Calculated properties

compound & symmetry & system & functional & result \\
\hline
Pb adatom on free-standing DV-graphene with 4 rim C atoms exchanged for O & - & relaxed adsorption geometry & r2SCAN+rVV10 & net Bader charge of Pb 1.22 e; Hirshfeld spin moment of Pb 0.00 μB; N↑ − N↓ 0.0 μB; shortest lead–oxygen distance 2.17 Å; shortest lead–carbon distance 2.32 Å \\
zinc-blende ZnSe & F-43m & Pb on Zn's site, charge +2, atom: Pb with 4 Se at 2.66 Å, part of the defect & r²SCAN & ground-state Bader charge of Pb 0.98 e \\
Pb single atom on defective free-standing 1H-MoSe2 monolayer with a four-atom vacancy (1 Mo + 3 neighbouring Se) cut from the upper side & - & deposited from above, final relaxed position & r2SCAN+rVV10 & net Bader charge of Pb 0.56 e; Hirshfeld spin moment of Pb 0.18 μB; N↑ − N↓ 2 μB; shortest lead–molybdenum distance 2.99 Å \\